Simulation summary

Q: What does TASK give for BaSrCl4 (P4/mmm) (+0.8% biaxial strain in the (110) plane)?
A: The electron band mass is 0.85 m_0.

Task: estimate the HSE06 hybrid DFT result for La2TaNbN4O2 (Pm).
Answer: ⟨dNN⟩ (La site, 8-fold coordination) 2.698 angstrom